According to r2SCAN, Sc2NiAuC (space group P4/mmm, no. 123) has an absolute value of eQV_zz/h at the nickel nucleus of 21.5 MHz, a frequency of the uppermost Ni NQR line of 10.7 MHz, a carbon electric field gradient (V_zz) of -1.14 ×10²¹ V/m² and an asymmetry parameter η of the C EFG tensor of 0.00.
At the r2SCAN+U level, MnCr2NbO8 (space group Cmmm, no. 65) shows an absolute value of eQV_zz/h at the chromium nucleus of 17.5 MHz, a frequency of the uppermost Cr NQR line of 9.63 MHz, a niobium electric field gradient (V_zz) of 9.78 ×10²¹ V/m², an asymmetry parameter η of the Nb EFG tensor of 0.07, an absolute value of eQV_zz/h at the niobium nucleus of 75.7 MHz and a frequency of the uppermost Nb NQR line of 12.6 MHz.
At the r2SCAN level, Y3Mg3PdCuGa (space group P-6, no. 174) shows an absolute value of eQV_zz/h at the copper nucleus of 8.89 MHz, a frequency of the uppermost Cu NQR line of 4.45 MHz, a gallium electric field gradient (V_zz) of 2.90 ×10²¹ V/m², an asymmetry parameter η of the Ga EFG tensor of 0.00, an absolute value of eQV_zz/h at the gallium nucleus of 12.0 MHz and a frequency of the uppermost Ga NQR line of 5.99 MHz.
At the r2SCAN level, BaMnAgAs2 (space group I-4m2, no. 119) shows an absolute value of eQV_zz/h at the manganese nucleus of 12.1 MHz, a frequency of the uppermost Mn NQR line of 3.63 MHz, a silver electric field gradient (V_zz) of 2.50 ×10²¹ V/m², an asymmetry parameter η of the Ag EFG tensor of 0.00, an arsenic electric field gradient (V_zz) of -4.78 ×10²¹ V/m² and an asymmetry parameter η of the As EFG tensor of 0.36.
At the r2SCAN+U level, quadruple perovskite SrCu3Fe4O12 (space group Im-3) shows an absolute value of eQV_zz/h at the copper nucleus of 74.3 MHz, a frequency of the uppermost Cu NQR line of 37.3 MHz, an iron electric field gradient (V_zz) of -1.91 ×10²¹ V/m², an asymmetry parameter η of the Fe EFG tensor of 0.41, an oxygen electric field gradient (V_zz) of -10.8 ×10²¹ V/m² and an asymmetry parameter η of the O EFG tensor of 0.40.
At the r2SCAN level, CoNi2Rh (space group I4/mmm, no. 139) shows an absolute value of eQV_zz/h at the nickel nucleus of 8.88 MHz, a frequency of the uppermost Ni NQR line of 4.44 MHz, a rhodium electric field gradient (V_zz) of -1.75 ×10²¹ V/m² and an asymmetry parameter η of the Rh EFG tensor of 0.00.
At the r2SCAN level, CrMn6Ge6 (space group P6/mmm) shows an absolute value of eQV_zz/h at the manganese nucleus of 47.3 MHz and a frequency of the uppermost Mn NQR line of 13.9 MHz.
At the r2SCAN level, CsGaUO2(PO4)2 (space group P-1) shows an absolute value of eQV_zz/h at the gallium nucleus of 9.09 MHz, a frequency of the uppermost Ga NQR line of 4.81 MHz, a uranium electric field gradient (V_zz) of 96.0 ×10²¹ V/m² and an asymmetry parameter η of the U EFG tensor of 0.06.
At the r2SCAN+rVV10 level, Ba4AlAs4 (space group P4_2/nmc, no. 137) shows an absolute value of eQV_zz/h at the aluminum nucleus of 1.16 MHz, a frequency of the uppermost Al NQR line of 0.348 MHz, an arsenic electric field gradient (V_zz) of 6.38 ×10²¹ V/m², an asymmetry parameter η of the As EFG tensor of 0.55, an absolute value of eQV_zz/h at the arsenic nucleus of 48.0 MHz and a frequency of the uppermost As NQR line of 25.2 MHz.
At the r2SCAN+rVV10 level, KNaIn2Br4 (space group P2/m, no. 10) shows an absolute value of eQV_zz/h at the sodium nucleus of 0.269 MHz and a frequency of the uppermost Na NQR line of 0.135 MHz.
According to r2SCAN+rVV10, Ca2LaMgN (space group P4/mmm, no. 123) has an absolute value of eQV_zz/h at the lanthanum nucleus of 185 MHz, a frequency of the uppermost La NQR line of 39.7 MHz, a magnesium electric field gradient (V_zz) of 0.63 ×10²¹ V/m², an asymmetry parameter η of the Mg EFG tensor of 0.00, an absolute value of eQV_zz/h at the magnesium nucleus of 3.03 MHz and a frequency of the uppermost Mg NQR line of 0.908 MHz.
At the r2SCAN+rVV10 level, RbNa2Au3As2 (space group R-3m, no. 166) shows an absolute value of eQV_zz/h at the sodium nucleus of 0.306 MHz, a frequency of the uppermost Na NQR line of 0.153 MHz, an arsenic electric field gradient (V_zz) of 2.37 ×10²¹ V/m², an asymmetry parameter η of the As EFG tensor of 0.00, an absolute value of eQV_zz/h at the arsenic nucleus of 17.8 MHz and a frequency of the uppermost As NQR line of 8.91 MHz.
According to r2SCAN, La2Ag3ZnSn4 (space group P-4m2) has an absolute value of eQV_zz/h at the zinc nucleus of 7.66 MHz and a frequency of the uppermost Zn NQR line of 2.30 MHz.
At the r2SCAN level, LaNi3Cu (space group Imma, no. 74) shows an absolute value of eQV_zz/h at the copper nucleus of 34.9 MHz and a frequency of the uppermost Cu NQR line of 17.7 MHz.
According to r2SCAN, LaCu2GaAl (space group I-4m2, no. 119) has an absolute value of eQV_zz/h at the copper nucleus of 6.34 MHz, a frequency of the uppermost Cu NQR line of 3.49 MHz, a gallium electric field gradient (V_zz) of -3.83 ×10²¹ V/m², an asymmetry parameter η of the Ga EFG tensor of 0.00, an absolute value of eQV_zz/h at the gallium nucleus of 15.8 MHz and a frequency of the uppermost Ga NQR line of 7.91 MHz.
At the r2SCAN level, MgTa2Ru3 (space group P4/mmm, no. 123) shows an absolute value of eQV_zz/h at the tantalum nucleus of 633 MHz and a frequency of the uppermost Ta NQR line of 136 MHz.
According to r2SCAN, ScNbGe (space group P4/nmm, no. 129) has an absolute value of eQV_zz/h at the niobium nucleus of 8.96 MHz, a frequency of the uppermost Nb NQR line of 1.49 MHz, a germanium electric field gradient (V_zz) of -2.51 ×10²¹ V/m², an asymmetry parameter η of the Ge EFG tensor of 0.00, an absolute value of eQV_zz/h at the germanium nucleus of 11.9 MHz and a frequency of the uppermost Ge NQR line of 1.98 MHz.
At the r2SCAN+rVV10 level, C4H12N6NiS2 (space group P21/c) shows an absolute value of eQV_zz/h at the sulfur nucleus of 32.2 MHz and a frequency of the uppermost S NQR line of 16.4 MHz.
At the r2SCAN level, Sr2NiCuN (space group P4/mmm, no. 123) shows an absolute value of eQV_zz/h at the nickel nucleus of 8.92 MHz, a frequency of the uppermost Ni NQR line of 4.46 MHz, a copper electric field gradient (V_zz) of -1.70 ×10²¹ V/m², an asymmetry parameter η of the Cu EFG tensor of 0.00, an absolute value of eQV_zz/h at the copper nucleus of 9.02 MHz and a frequency of the uppermost Cu NQR line of 4.51 MHz.
At the r2SCAN level, Sc2ZrZn3 (space group P-3m1, no. 164) shows an absolute value of eQV_zz/h at the zirconium nucleus of 12.1 MHz and a frequency of the uppermost Zr NQR line of 3.64 MHz.
At the r2SCAN level, Ba2Pd6SiSb (space group R-3m, no. 166) shows an absolute value of eQV_zz/h at the palladium nucleus of 161 MHz, a frequency of the uppermost Pd NQR line of 43.9 MHz, a silicon electric field gradient (V_zz) of -5.93 ×10²¹ V/m², an asymmetry parameter η of the Si EFG tensor of 0.00, an antimony electric field gradient (V_zz) of 4.47 ×10²¹ V/m² and an asymmetry parameter η of the Sb EFG tensor of 0.00.
According to r2SCAN, Sc2Pt4GaAl (space group Amm2, no. 38) has an absolute value of eQV_zz/h at the aluminum nucleus of 3.99 MHz and a frequency of the uppermost Al NQR line of 1.11 MHz.
At the r2SCAN level, ZrTiSnO6 (space group P4_2nm, no. 102) shows an absolute value of eQV_zz/h at the titanium nucleus of 12.0 MHz, a frequency of the uppermost Ti NQR line of 2.36 MHz, a tin electric field gradient (V_zz) of -4.83 ×10²¹ V/m² and an asymmetry parameter η of the Sn EFG tensor of 0.06.
According to r2SCAN+U, MgNiFe4O8 (space group C2/m, no. 12) has an absolute value of eQV_zz/h at the nickel nucleus of 7.15 MHz and a frequency of the uppermost Ni NQR line of 3.58 MHz.